First-principles data

Rh in Fm-3m, free-standing (110) nanofilm (thickness 1.21 nm), 9 atomic layers; r2SCAN (remark: not checked against measurements; magnetic here, unlike the bulk, perhaps spuriously); energy per atom relative to the bulk crystal at 0 K 0.368 eV/atom; surface excess energy based on nominal area at 0 K 2.59 J/m2
Al in Fm-3m, freestanding [111]-oriented nanowire, 1.27 nm in diameter,, 55 atoms per repeat; RPBE on rescaled r2SCAN geometries (remark: not checked against measurements); energy per atom relative to the bulk crystal at 0 K 0.297 eV/atom; surface excess energy based on nominal area at 0 K 0.92 J/m2
NiSi in Pnma, free-standing (100) nanofilm (thickness 1.79 nm), 28 atomic layers, both faces Si-terminated and cut 0.87 Å above the next Ni layer; RPBE on rescaled r2SCAN geometries (remark: not checked against measurements); energy per atom relative to the bulk crystal at 0 K 0.162 eV/atom; surface excess energy based on nominal area at 0 K 1.89 J/m2
RuSi in Pm-3m, free-standing (110) nanofilm (thickness 0.21 nm), 1 atomic layer; r2SCAN (remark: not checked against measurements; magnetic here, unlike the bulk, perhaps spuriously); energy per atom relative to the bulk crystal at 0 K 1.529 eV/atom; surface excess energy based on nominal area at 0 K 2.04 J/m2
Al3Ti in I4/mmm, free-standing (001) nanofilm (thickness 0.64 nm), D022 structure, 3 atomic layers, both faces Al-terminated; r2SCAN (remark: not checked against measurements); energy per atom relative to the bulk crystal at 0 K (excess atoms referenced to Al metal) 0.409 eV/atom; excess energy per unit nominal surface area at 0 K with metallic aluminum as the reference for surplus atoms 1.35 J/m2
NiSi2 in Fm-3m, free-standing 1.05 nm diameter [100] nanowire, 36 atoms per repeat, as Ni12Si24; RPBE on rescaled r2SCAN geometries (remark: not checked against measurements); energy per atom relative to the bulk crystal at 0 K 0.368 eV/atom; surface excess energy based on nominal area at 0 K 1.15 J/m2
NbAs in I41md, free-standing 0.43 nm diameter [110] nanowire, 4 atoms per repeat, as Nb2As2; RPBE on rescaled r2SCAN geometries (remark: not checked against measurements); energy per atom relative to the bulk crystal at 0 K 1.464 eV/atom; surface excess energy based on nominal area at 0 K 1.40 J/m2
W in Im-3m, free-standing (110) nanofilm (thickness 0.9 nm), 4 atomic layers; PBEsol on rescaled r2SCAN geometries (remark: not checked against measurements); energy per atom relative to the bulk crystal at 0 K 0.785 eV/atom; surface excess energy based on nominal area at 0 K 3.57 J/m2
MoSi2 in I4/mmm, freestanding [110]-oriented nanowire, 0.82 nm in diameter,, 18 atoms per repeat, as Mo6Si12; PBEsol on rescaled r2SCAN geometries (remark: not checked against measurements); energy per atom relative to the bulk crystal at 0 K 0.957 eV/atom; surface excess energy based on nominal area at 0 K 2.37 J/m2
Al3Sc in Pm-3m, free-standing 1.3 nm diameter [100] nanowire, 32 atoms per repeat, as Al24Sc8; r2SCAN (remark: not checked against measurements); energy per atom relative to the bulk crystal at 0 K 0.546 eV/atom; surface excess energy based on nominal area at 0 K 1.67 J/m2
PtSi in Pnma, freestanding [010]-oriented nanowire, 0.86 nm in diameter,, 14 atoms per repeat, as Pt7Si7; PBEsol on rescaled r2SCAN geometries (remark: not checked against measurements; partly reconstructed from the ideal cut); energy per atom relative to the bulk crystal at 0 K 0.804 eV/atom; surface excess energy based on nominal area at 0 K 1.86 J/m2
AlRh in Pm-3m, free-standing (100) nanofilm (thickness 1.94 nm), 13 atomic layers, both faces Al-terminated; r2SCAN (remark: not checked against measurements; magnetic here, unlike the bulk, perhaps spuriously); energy per atom relative to the bulk crystal at 0 K (excess atoms referenced to Al metal) 0.143 eV/atom; excess energy per unit nominal surface area at 0 K with metallic aluminum as the reference for surplus atoms 1.68 J/m2